Crystal	Space group	System	Method	Result
trigonal NaAgPbCd3O6	P3112, no. 151	temperature: 300	Boltzmann equation in PET-MAD, on a structure that the potential relaxed and DFT didn't	relative coherence contribution to the lattice thermal conductivity at 300 K (BTE, machine-learned potential) 28.80 %; four-phonon scattering fraction for heat-carrying phonons at 300 K (BTE, MLIP) 13.0 %; phonon mean-free-path at a normalised accumulated thermal conductivity of 0.5 at 300 K (Peierls–Boltzmann equation, ML interatomic potential) 18.5 nm; κL along a at 300 K (MLIP, BTE) 2.34 W/(m·K); phononic thermal conductivity κph parallel to the crystallographic b axis at 300 K from the BTE with a machine learning potential (MLP) 2.34 W/(m·K); c-axis lattice thermal conductivity at 300 K from the Boltzmann transport equation with a machine-learned potential 2.09 W/(m·K)
monoclinic SrY2Te4	P2/m, no. 10	-	r²SCAN+rVV10	bulk modulus K 35 GPa
orthorhombic ordered Zr0.5Ti0.5O2	P21212, no. 18	-	HSE06	maximum directional lattice thermal conductivity κ_lat at T = 300 K (BTE with HSE06 force constants) 4.24 W/(m·K)
monoclinic Cs2NaNiPd2RhTe6	C2/m, no. 12	temperature: 300, bands: hse06, carriers: holes, doping: 19	phonons at Γ and the response to a field (r²SCAN+rVV10)	total (electronic + ionic) dielectric constant passed to AMSET 14.2; polar phonon effective energy ħω_eff 12 meV